Calculated properties

1. Sr₂RhCu₃Ga₄ in P4̄m2, tetragonal: r2SCAN reflectivity for light of wavelength 450 nm 60 %, reflectivity for light of wavelength 550 nm 66 %, reflectivity for light of wavelength 633 nm 72 %, reflectivity for light of wavelength 650 nm 72 %
2. BaCaSn3 in P42/mmc: r2SCAN reflectivity for light of wavelength 450 nm 48 %, reflectivity for light of wavelength 550 nm 50 %, reflectivity for light of wavelength 633 nm 49 %, reflectivity for light of wavelength 650 nm 50 %
3. La8Ga2Sn in C2/m: r2SCAN reflectivity for light of wavelength 450 nm 62 %, reflectivity for light of wavelength 550 nm 62 %, reflectivity for light of wavelength 633 nm 63 %, reflectivity for light of wavelength 650 nm 63 %
4. KCu₆P₂ in P4/mmm, tetragonal: r2SCAN reflectivity for light of wavelength 450 nm 41 %, reflectivity for light of wavelength 550 nm 39 %, reflectivity for light of wavelength 633 nm 39 %, reflectivity for light of wavelength 650 nm 40 %
5. Y₄RuGa₁₂ in Im3̄m, cubic: r2SCAN reflectivity for light of wavelength 450 nm 57 %, reflectivity for light of wavelength 550 nm 55 %, reflectivity for light of wavelength 633 nm 59 %, reflectivity for light of wavelength 650 nm 60 %
6. Ca2NiSn6 in Amm2: r2SCAN reflectivity for light of wavelength 450 nm 53 %, reflectivity for light of wavelength 550 nm 57 %, reflectivity for light of wavelength 633 nm 59 %, reflectivity for light of wavelength 650 nm 59 %
7. Zr5Al in P-62m: r2SCAN reflectivity for light of wavelength 450 nm 56 %, reflectivity for light of wavelength 550 nm 59 %, reflectivity for light of wavelength 633 nm 64 %, reflectivity for light of wavelength 650 nm 64 %
8. Zr₆Ni₁₆Ga₇ in Fm3̄m, cubic: r2SCAN reflectivity for light of wavelength 450 nm 54 %, reflectivity for light of wavelength 550 nm 56 %, reflectivity for light of wavelength 633 nm 62 %, reflectivity for light of wavelength 650 nm 61 %
9. ZrRuPtIn in F4̄3m, cubic: r2SCAN reflectivity for light of wavelength 450 nm 49 %, reflectivity for light of wavelength 550 nm 47 %, reflectivity for light of wavelength 633 nm 52 %, reflectivity for light of wavelength 650 nm 52 %
10. Y5PtSe4 in I4/mmm: r2SCAN reflectivity for light of wavelength 450 nm 18 %, reflectivity for light of wavelength 550 nm 29 %, reflectivity for light of wavelength 633 nm 38 %, reflectivity for light of wavelength 650 nm 42 %
11. Y₈Sn₃GeTe₄ in R3̄m, rhombohedral: r²SCAN+rVV10 reflectivity for light of wavelength 450 nm 35 %, reflectivity for light of wavelength 550 nm 36 %, reflectivity for light of wavelength 633 nm 39 %, reflectivity for light of wavelength 650 nm 39 %
12. Sc₃Sn in Pm3̄m, cubic: r2SCAN reflectivity for light of wavelength 450 nm 45 %, reflectivity for light of wavelength 550 nm 43 %, reflectivity for light of wavelength 633 nm 46 %, reflectivity for light of wavelength 650 nm 45 %